compound, symmetry, theory, valence-band spin splitting [meV], valence-band spin-splitting constant [eV Å], SOC-induced conduction-band spin splitting [meV], linear spin-splitting coefficient of the conduction band [eV Å]
trigonal silver gallium molybdenum oxide AgGaMo2O8, P-3m1, r2SCAN + spin-orbit coupling, 0.00, 0.00, 0.00, 0.00
triclinic C38H28N2O8, P-1, r2SCAN + spin-orbit coupling, 0.00, 0.00, 0.00, 0.00
monoclinic lithium barium gallium oxide LiBa2GaO4, P2_1/m, r2SCAN + spin-orbit coupling, 0.00, 0.00, 0.00, 0.00
tetragonal TaTl2SCl5, I4mm, r2SCAN + spin-orbit coupling, 0.00, 0.06, 0.00, 0.07